r2SCAN gives interstitial B at the coincidence interface of Al-terminated θ-CuAl2(001) with O-terminated α-quartz SiO2(0001) (most favourable interstitial site, a single solute atom per 1.08 nm², 3:5 in-plane cell ratio, misoriented by 15°, SiO2 strained 3.5%/-0.4%) (remark: not checked against measurements; an idealized interface, with no sites tried inside the SiO2; the partner has distorted) an interstitial segregation energy with respect to bulk CuAl2 (negative if segregation is exothermic) of -0.84 eV.
ωB97M-V//ωB97X-D3(BJ) gives gas-phase elimination of an atomic chlorine anion from CuFCl⁻ to leave CuF (remark: not checked against measurements) a ΔE_diss(0 K) of 3.12 eV.
rev-vdW-DF2 predicts that SiH2OC(CF3)(CHC(CF3)(O))(ads) → SiHOC(CF3)(CHC(CF3)(O))(ads) + H(ads) on Ru(0001) has a Si–H distance in the transition state, breaking bond of 2.30 Å, an absolute value of the transition-state imaginary frequency, frozen slab of 390 cm⁻¹ and a q_ads(TS), net Bader charge of -0.74 e.
a collision-limit estimate on CCSD(T)//PBE0-D3(BJ) predicts that the gas-phase reaction [SrI2]2 → 2 SrI2 (remark: not checked against measurements) has a log10 of an upper bound on the high-pressure rate constant in s⁻¹ at 200 °C of -5.6, a log10 of an upper bound on the high-pressure rate constant in s⁻¹ at 300 °C of -1.3 and a log10 of an upper bound on the high-pressure rate constant in s⁻¹ at 400 °C of 1.7.
HSE06-D3(BJ)//r2SCAN+rVV10 gives the reaction [C6H4N3]* + Mo(CO)6 → [C6H4N3]Mo(CO)5* + CO at a full inhibitor layer of benzotriazole (bound by benzotriazole + NH2* → C6H4N3* + NH3; 3.4 per nm²), less one molecule per cell, on amorphous Si3N4 surface with 4.3 NH2 nm⁻² and 4.3 NH nm⁻² (1.16 nm² supercell) (remark: not checked against measurements; an unconfirmed saddle; its edge-sharing tetrahedra may be unusually reactive; one patch of a glass that a learned potential made; the slab has a lower form) a transition-state energy referenced to the reactants at infinite separation of 0.62 eV and an activation energy from the adsorbed state of 1.37 eV.
HSE06 on r2SCAN geometries gives β-Ga2O3 (C2/m) with substitutional Sb_Ga at a concentration of 1.6×10²¹ cm⁻³ (4.17% of Ga sites) (uncharged dopants in a regular array, each next to 6 oxygen atoms, r2SCAN lattice as before doping, mirror-only site symmetry, SOC ignored) (remark: not checked against measurements; another form is close in energy, and other methods may prefer it) a calculated E_LUMO − E_HOMO of the doped cell over the sampled k-points of 1.905 eV.
r2SCAN-D4//ωB97X-D3(BJ) predicts that gaseous BiH3 (name: bismuth trihydride) (remark: not checked against measurements; the ion is at best metastable) has an adiabatic electron affinity EA_ad of -0.22 eV and a VDE of the anion of 0.80 eV.
r2SCAN+rVV10 predicts that tetragonal (P42/nmc) HfO2 with Y on 18.8% of the cation sites and compensating vacancies on 4.69% of the O sites (stress-free, one quasi-random Hf26Y6O61 cell) (remark: the tetragonal cell is distorted, and is tetragonal only on average; nearer to cubic than to tetragonal) has an effective coordination number around Y of 7.1, a mean bond length at Y sites of 2.314 Å, an effective coordination number around Hf of 6.7, a mean bond length at Hf sites of 2.136 Å, an effective coordination number around O of 3.5 and a mean bond length at O sites of 2.158 Å.